Simulation summary

r2SCAN+U gives NiCoP4O12 [C2/c] a C46 of -6.8 GPa. r2SCAN+U predicts that the nickel gold aluminum oxide NiAu₂AlO₆ [C2/c] has a C11 of 355 GPa, a C12 of 127 GPa, a C13 of 144 GPa, a C22 of 346 GPa, a C23 of 68.3 GPa and a C33 of 208 GPa. r2SCAN+rVV10 predicts that C₁₂H₂₂N₆O₁₀ [P1̄] has a C44 of 3.7 GPa, a C55 of 8.5 GPa, a C66 of 7.7 GPa, a C14 of 3.2 GPa, a C15 of 5.7 GPa and a C16 of 8.9 GPa. r2SCAN gives S₃SbSc₄ [P6₃/mmc] a C11 of 151 GPa, a C12 of 54.6 GPa, a C13 of 71.1 GPa, a C33 of 159 GPa and a C44 of 80.6 GPa.